{"compound": "SiGe (F-43m) with C on 0.926% of the Ge sites (2.2×10²⁰ cm⁻³)", "system": "ordered alloy, periodic array of neutral dopants, at the undoped r2SCAN lattice, no spin-orbit coupling", "method": "LAK on r2SCAN geometries", "remark": "not checked against measurements", "valence-band shift ΔEv relative to the undoped crystal, aligned at the host cores [eV]": -0.004, "retained spectral weight at the valence band maximum (VBM) [%]": 98, "C share of the VB edge [%]": 0.3, "energy shift of the bottom of the conduction band on doping, with the cores of the host atoms lined up [eV]": -0.008, "CBM spectral weight [%]": 98, "C-projected weight of the conduction-band edge [%]": 0.4}
{"compound": "W(110) surface, no adsorbates or surface termination groups", "system": "reaction WF6 → WF5* + F* (dissociative adsorption), 1.13 nm² cell", "method": "r2SCAN+rVV10", "R(W-F) in the transition-state geometry, bond broken [angstrom]": 2.10, "lower bound on the magnitude of the imaginary frequency at the transition state [cm^-1]": 17}
{"compound": "tetragonal HfO₂:Gd,Nb (P42/nmc, 3.12% Gd and 3.12% Nb relative to all cations)", "system": "stress-free, one quasi-random Hf30GdNbO64 cell", "method": "PBEsol", "remark": "the same calculation in r2SCAN+rVV10 missed its lab check", "average clamped static dielectric constant": 77.8, "ε_min^S (static, smallest principal value)": 19.0, "median principal value of the static relative permittivity tensor, constant strain": 98.8, "highest principal static relative permittivity at constant strain": 115.7}
{"compound": "gas-phase dissociative electron attachment e⁻ + Ge(CH2Ph)Cl3 → GeCl3 + CH2Ph⁻", "method": "B2GP-PLYP-D3(BJ)//ωB97X-D3(BJ)", "remark": "not checked against measurements", "thermochemical threshold Eth(0 K) [eV]": 2.08}
{"compound": "bare (111) face of copper", "system": "reaction Ru(EtCp)2 → Ru(EtCp)* + EtCp* (Ru(EtCp)2 = bis(ethylcyclopentadienyl)ruthenium) at a full inhibitor layer of butylphosphonic acid (bound by BuPO3H2 → PC4H10O3* + ½ H2; 5.4 per nm²), less one molecule per cell,, 1.48 nm² cell, gas at 10 Pa", "method": "transition-state theory on optB88-vdW//r2SCAN+rVV10", "remark": "not checked against measurements; a surface atom is drawn up, over an unknown barrier; from a constrained structure, not a true saddle; the final products' energy is unknown; the inhibitors move aside, over an unknown barrier; the reference layer relaxed to a lower form; with estimated vibrations", "log10 of the net rate per site in s⁻¹ at 150 °C, ignoring competing reactions": -34.0, "log10 of the net rate per site in s⁻¹ at 250 °C, ignoring competing reactions": -27.6, "log10 of the net rate per site in s⁻¹ at 350 °C, ignoring competing reactions": -23.2}
{"compound": "interstitial boron at the (211) twin boundary in C11b WSi₂", "system": "one solute atom per 0.85 nm²", "method": "r2SCAN", "remark": "not checked against measurements", "minimum segregation energy over all sites, referenced to an interstitial site in bulk WSi₂ (negative = attractive) [eV]": -2.11}
{"compound": "monoclinic HfO₂(1̄11) hydroxylated to 2.3 bridged and 2.3 terminal OH groups/nm²", "system": "F atom (in F5W; bonded to W, and to Hf of the surface; F-W 2.10 Å, F-surface Hf 2.13 Å; one of 2 alike) of the adsorbed product of the step O-H* + WF6 → O-WF5* + HF, coverage 0.76 per nm²", "method": "r2SCAN+rVV10", "remark": "the product may have lower forms", "Δz above the uppermost heavy atom of the adsorbate-free surface [angstrom]": 0.3}
{"compound": "wurtzite GaN with Mg on 8.33% of the cation sites and O on 8.33% of the anion sites", "system": "stress-free, one quasi-random Ga44Mg4N44O4 cell", "method": "LDA", "remark": "not checked against measurements", "electromechanical coupling coefficient k_t² [%]": 2.3}
{"compound": "alpha-quartz silicon(IV) oxide", "space_group": "P3₂21", "system": "complex of a F dopant on an O site and a Zr dopant on a Si site, charge -1", "method": "r2SCAN", "Bader effective charge of an individual Si atom at a distance of 2.3 Å from the defect center [e]": 1.96, "mean Bader charge on 2 O atoms at 2.4 Å from the defect centre [e]": -1.46, "Bader effective charge of an individual O atom at a distance of 2.9 Å from the defect center [e]": -1.49, "Bader effective charge of an individual O atom at a distance of 3.1 Å from the defect center [e]": -1.63, "Bader effective charge of an individual O atom at a distance of 3.2 Å from the defect center [e]": -1.61, "Bader effective charge of an individual O atom at a distance of 3.3 Å from the defect center [e]": -1.62}
{"compound": "reaction MoOCl4(g) + 2 H2(g) → Mo(s) + 1/2 O2(g) + 4 HCl(g)", "method": "optB88-vdW//rev-vdW-DF2", "remark": "this method missed its lab check, putting depositions too far uphill", "E_elec(products) − E_elec(reactants) [eV]": 3.54, "Gibbs reaction energy at 200 °C, all gases at 1 bar each [eV]": 2.46, "Gibbs reaction energy at 300 °C, all gases at 1 bar each [eV]": 2.23, "Gibbs reaction energy at 400 °C, all gases at 1 bar each [eV]": 2.01}
{"compound": "rock-salt magnesium monoxide", "system": "S dopant on an O site, in its lowest form at each charge", "method": "HSE06", "remark": "the supercell may bias an open shell's anisotropy; a charge isn't stable at this strain; not checked against measurements", "(+2/+1) transition level above the valence band maximum under +2% biaxial (001) in-plane strain, for the lowest-energy orientation [eV]": 0.612}
{"compound": "gaseous IO", "system": "name: iodine monoxide", "method": "binary-encounter-Bethe (BEB) theory on Hartree-Fock orbitals with an ωB97M-V threshold", "remark": "not checked against measurements", "total electron-impact ionization cross section at 10 eV [Å²]": 0.00969, "total electron-impact ionization cross section at 12 eV [Å²]": 0.413, "total electron-impact ionization cross section at 15 eV [Å²]": 1.28, "total electron-impact ionization cross section at 20 eV [Å²]": 2.63, "total electron-impact ionization cross section at 30 eV [Å²]": 4.41, "total electron-impact ionization cross section at 50 eV [Å²]": 5.72}
{"compound": "the gas-phase dissociative ionization e⁻ + RhCp(C4H6) → RhCp⁺ + 1,3-C4H6 + 2 e⁻", "system": "ligand: butadiene", "method": "r2SCAN-D4//ωB97X-D3(BJ)", "remark": "not checked against measurements", "thermochemical threshold Eth(0 K) [eV]": 10.01}
{"compound": "Si (elemental silicon)", "space_group": "Fd3̄m", "system": "In dopant on the Si lattice site at the Shockley partial with 90° between its line and Burgers vector, Burgers vector 1/6⟨112⟩, line along ⟨110⟩, glide plane (111), core structure: glide set, with the double-period reconstruction, one defect per 15.4 Å of line", "method": "dielectric-dependent r2SCAN hybrid on r2SCAN geometries", "remark": "the same calculation in r2SCAN missed its lab check", "Eb to the dislocation (q = -1, Eb > 0 attractive) [eV]": 0.76}
{"compound": "an isolated pair of neutral Al and I atoms", "system": "lowest electronic state found, spin-unrestricted", "method": "scalar-relativistic r2SCAN", "⟨S²⟩(R = 1.2 Å)": 0.00, "⟨S²⟩(R = 1.3 Å)": 0.00, "⟨S²⟩(R = 1.4 Å)": 0.00, "⟨S²⟩(R = 1.5 Å)": 0.00, "⟨S²⟩(R = 1.6 Å)": 0.00, "⟨S²⟩(R = 1.8 Å)": 0.00}
{"compound": "amorphous In-Ga-Zn-O (In:Ga:Zn = 1:2:1)", "system": "Ga atom (bonded to 5 O; 3.15 Å from the defect) at an O vacancy holding one H (charge -1; as H on metal; the missing O was bonded to 3 Ga; nearest metals Ga at 1.4 Å, Zn at 2.0 Å, Ga at 2.3 Å, Zn at 3.0 Å and Ga at 3.2 Å)", "method": "HSE06 on r2SCAN geometries", "remark": "such values missed their lab check; a learned potential made the glass; metals trap two of the electrons, and in HSE06 such forms are almost never as stable as charge +1", "⁷¹Ga quadrupole coupling C_Q (eQV_zz/h) [MHz]": 27.6}